Calculated properties

According to DFT (PBEsol), Si substituting for Ga (site 1 of 2) in GaAl3N4 in Cm (1 in 4) has a substitutional energy of 0.97 eV. According to DFT (PBEsol), a (110)-oriented ZnPtZr2 surface in P4mm, tetragonal (film thickness 9.5 Å) has an average nearest-neighbor distance ⟨dNN⟩ of 2.719 Å, a film thickness (nucleus to nucleus) of 7.440 Å and a shortest interatomic contact of 2.647 Å. At the DFT-LDA level, a (110)-oriented Au4Ti surface in I4/m, tetragonal (film thickness 4.5 Å) shows a vacuum work function of 5.10 eV. According to r²SCAN+rVV10, Zn3CdMg2S3Se3 in P31m, trigonal has an electron band mass of 0.19 m₀. According to PET-OMAD-S (machine-learned potential), a (100)-oriented CoVSi surface in Pnma, orthorhombic (film thickness 6.0 Å) has an E_surf of 3.39 J/m2. At the DFT (PBEsol) level, NiFeMn in P3m1, trigonal shows a unit-cell edge length a of 2.427 Å and a lattice constant c of 5.983 Å. At the DFT (PBEsol) level, Sn2Rh3La3Sb in Amm2, orthorhombic shows a mass density of 9.005 g/cm3, an average nearest-neighbor distance ⟨dNN⟩ of 2.884 Å, a unit-cell edge length a of 4.147 Å, a lattice constant b of 12.91 Å, a lattice constant c of 7.473 Å and a mean separation ⟨d⟩ between tin and its 12 closest neighbors of 3.156 Å. According to DFT (PBE), LiSbTiSnO6 in R3, rhombohedral has an electron band mass of 1.41 m₀. At the PBE+D3(BJ) level, S substituting for Se (site 2 of 2) in γ-GaSe in R3m (1 in 14) shows a substitutional energy of -0.30 eV. According to MACE-MPA-0 (machine-learned potential), a (11-20)-oriented ordered Cd0.8Hg0.2Te surface in R3m, rhombohedral (film thickness 9.2 Å) has an E_surf of 0.15 J/m2. At the PET-MAD-S 1.6 (machine-learned potential) level, a (10-10)-oriented Pb3STe2 surface in P-3m1, trigonal (film thickness 15.6 Å) shows an E_surf of 0.32 J/m2. At the DFT (PBEsol) level, a neutral Pd interstitial in PdTe in P42/m (32-atom cell, Te-rich) shows a formation enthalpy of 0.57 eV.